Compound; Symmetry; System; Theory; Remark; Result
rhombohedral BaO₃Ti; No. 160; substitutional antimony impurity at the titanium site; r²SCAN; this charge state isn't settled; "QTAIM charge of the Sb atom with the defect in the +1 charge state 3.05 e; QTAIM charge of the Sb atom with the defect in the -1 charge state 2.08 e"
clean GaN(11-20); -; neutral Sb atom on N's site, 1.14 nm² cell; r²SCAN+rVV10; -; "net atomic charge of Sb from Bader analysis, top layer -0.34 e; antimony Bader charge, fourth atomic layer -0.69 e; q_Bader(Sb), fifth atomic layer -0.71 e"